Simulation summary

•C≡Si3 center with F added close to the interface of SiO₂ with (112̄0)-oriented 4H-SiC, Δz = 0.9 Å into 4H-SiC from interface 2; HSE06 (remark: one site in one model; shallow levels aren't counted; a lower structure may be missing; the passivant doesn't stay bonded at the defect; the defect moves or rebonds away from this site; its rebonding leaves an atom further out short of a bond; its depth differs with its charge); stable charge state at the VBM of 4H-SiC 0.00 e; lowest-formation-energy charge state at the 4H-SiC conduction band minimum -2 e